First-principles data

| compound | space group | case | method | remark | surface energy [J/m²] | experimental value |
|---|---|---|---|---|---|---|
| Cs2UO4(1 0 0) surface | I4/mmm, No. 139 | t_film = 10.9 Å | HSEsol | doubtful: it includes the strain energy of another functional's geometry | 0.51 | - |
| Fe | P6/mmm | (11-20) surface, 9.5 Å film | r²SCAN | doubtful | 2.34 | Fe (bcc, Im-3m): mean surface energy 2.1 J/m² |
| Hf2CoAu(0 1 0) surface | P2_1/m, No. 11 | t_film = 8.3 Å | HSEsol | doubtful: it includes the strain energy of another functional's geometry | 2.17 | - |
| LaPdP(11-20) surface | P6_3/mmc, No. 194 | t_film = 6.3 Å | r²SCAN+SOC | doubtful: it includes the strain energy of another functional's geometry | 1.34 | - |
| Y6GeTe3Se2(0 1 0) surface | C2/m, No. 12 | t_film = 6.2 Å | r²SCAN | - | 0.82 | - |
| CaMg4Ag2(0 0 1) surface | P4_2/mnm, No. 136 | t_film = 11.3 Å | PET-OMAD-S (machine-learned potential) | - | 0.81 | - |
| Ge2Te3(11-20) surface | R-3m, No. 166 | t_film = 8.1 Å | r²SCAN | doubtful: this method may have relaxed the cell to another structure than the given one | 0.15 | - |
| KNa2VO4 | I-42m | (100) surface, 11.5 Å film | PET-OMat-S+D3(BJ) (machine-learned potential) | - | 0.67 | - |
| Hf4TiN5(1 0 0) surface | I4/m, No. 87 | t_film = 7.0 Å | PET-OMAD-S (machine-learned potential) | - | 2.00 | - |
| Ba2NbO4(0 0 1) surface | I4/mmm, No. 139 | t_film = 13.2 Å | optPBE-vdW | doubtful: it includes the strain energy of another functional's geometry | 0.56 | - |
| Pt2In3(10-10) surface | P-3m1, No. 164 | t_film = 3.9 Å | LDA | doubtful: it includes the strain energy of another functional's geometry | 1.59 | - |
| Ti3CN2(1 1 0) surface | Cmcm, No. 63 | t_film = 8.0 Å | HSE06 | doubtful: it includes the strain energy of another functional's geometry | 2.20 | - |